Calculated properties

Within r2SCAN, RuCr4Ta5 in P4/mmm, #123 is found to have a tantalum 5d density of states at the Fermi energy per eV per tantalum atom of 0.31, a chromium 3d density of states at the Fermi energy per eV per chromium atom of 0.79 and a ruthenium 4d density of states at the Fermi energy per eV per ruthenium atom of 0.23. Within r2SCAN + spin-orbit coupling, AlCd2AgS4 in I-42m, #121 is found to have a valence-band spin splitting Δv of 3 meV and a spin splitting of the conduction band of 0.00 meV. Sc4Pd2ZnIn in R-3m was studied in r2SCAN, where its ωp equals 4.71 eV, its rms Fermi velocity ⟨v_F²⟩^(1/2) equals 5.14 ×10⁵ m/s, its electrical resistivity times electron MFP equals 11.7 ×10⁻¹⁶ Ω m², its ħω_p,min equals 4.70 eV, its ωp,max equals 4.75 eV and its resistivity × MFP along the best axis equals 11.4 ×10⁻¹⁶ Ω m². SnInRh in I4/mmm, #139 was studied in r2SCAN, where its electric field gradient Vzz at Sn equals -6.66 ×10²¹ V/m² and its quadrupole asymmetry parameter for tin equals 0.00. KNaV4O9·2H2O in C2/c, #15 was studied in r2SCAN+U, where its hole effective mass along the c axis equals 4.2 m_0. Within r2SCAN, Tc3P in I-42m, #121 is found to have an ε″ (interband, 3 eV) of 22 and an ε″ (interband, 5 eV) of 13. Within r2SCAN, Ir5Ru3 in Cmmm, #65 is found to have a real part ε1 of the complex permittivity for 633 nm light of -24 and an absorptive part ε2 of the complex permittivity for 633 nm light of 43. ZnAu3Ni in Cmcm, #63 was studied in r2SCAN, where its optical reflectivity R at 450 nm equals 59 %, its optical reflectivity R at 550 nm equals 61 %, its optical reflectivity R at 633 nm equals 60 % and its optical reflectivity R at 650 nm equals 61 %. Within r2SCAN, AgPt2Pd in P4/mmm, #123 is found to have a palladium 4d density of states at the Fermi energy per eV per palladium atom of 1.08, a platinum 5d density of states at the Fermi energy per eV per platinum atom of 1.09 and a silver 4d density of states at the Fermi energy per eV per silver atom of 0.10. Zn2AuSc3 in P4/mmm, #123 was studied in r2SCAN, where its V/N equals 18.8 Å3/atom. Within r2SCAN, CaRh4In6 in I-42m is found to have a calcium 3d density of states at the Fermi energy per eV per calcium atom of 0.33, a rhodium 4d density of states at the Fermi energy per eV per rhodium atom of 0.51, an indium 5s density of states at the Fermi energy per eV per indium atom of 0.057 and an indium 5p density of states at the Fermi energy per eV per indium atom of 0.52. Ba3YGa2O8 in C2/m was studied in r2SCAN, where its formation energy equals -2.73 eV/atom. Within r2SCAN, BiAg3Pd4 in I4/mmm, #139 is found to have an optical reflectivity R at 450 nm of 57 %, an optical reflectivity R at 550 nm of 57 %, an optical reflectivity R at 633 nm of 60 % and an optical reflectivity R at 650 nm of 61 %. Within r2SCAN+U, MoW2AlO8 in P2/c, #13 is found to have a C44 of 97.2 GPa, a C55 of 120 GPa, a C66 of 97.9 GPa, a C15 of -8.1 GPa, a C25 of -5.4 GPa and a C35 of -22.2 GPa. PdTiZr in I4mm, #107 was studied in r2SCAN, where its ε″ (interband, 0.5 eV) equals 35, its ε″ (interband, 0.75 eV) equals 45, its ε″ (interband, 1 eV) equals 47, its ε″ (interband, 1.25 eV) equals 33, its ε″ (interband, 1.5 eV) equals 37 and its ε″ (interband, 2 eV) equals 31. Within r2SCAN, Au3Pd4Fe2 in C2/m, #12 is found to have a theoretical electronic band gap Eg with SOC included of 0.00 eV. Within r2SCAN+rVV10, Ag3TaSe4 in P-43m is found to have a mean Ag Bader volume of 23.4 Å3, a mean Ta Bader volume of 15.2 Å3 and a mean Se Bader volume of 35.3 Å3. BaNd2Mn2O7 in I4/mmm was studied in r2SCAN+U, where its mean Ba Bader volume equals 20.9 Å3, its mean Nd Bader volume equals 16.5 Å3, its mean Mn Bader volume equals 7.5 Å3 and its mean O Bader volume equals 12.6 Å3. Within r2SCAN, δ′-dititanium nitride is found to have a ⟨q_Bader⟩(Ti) of 1.03 e and a ⟨q_Bader⟩(N) of -2.07 e. Within r2SCAN, T2-Al2MgC2 in P-3m1, #164 is found to have a shear modulus G of 101 GPa, a Young's modulus of elasticity of 245 GPa, a Poisson ratio (ν) of 0.22, a mass density of 2.98 g/cc, a B of 140 GPa and an A^U of 1.8. Fr4TlCl5 in I4 was studied in r2SCAN shifted to the HSE06 gap + spin-orbit coupling, where its long-wavelength refractive index equals 1.71, its optical dielectric constant equals 2.91, its RI at 589 nm equals 1.74, its long-wavelength Δn equals 0.001, its birefringence at 589 nm equals 0.002 and its Abbe number (νd) equals 30. Rb2GeCl4F2 in C2/m, #12 was studied in r2SCAN+rVV10, where its formation energy equals -2.12 eV/atom. Within r2SCAN, ZrCoIrGa in F-43m is found to have a V/N of 15.1 Å3/atom. InZr2HfC in P4/mmm, #123 was studied in r2SCAN, where its product of resistivity and electron mean free path along the least favourable axis equals 19.1 ×10⁻¹⁶ Ω m².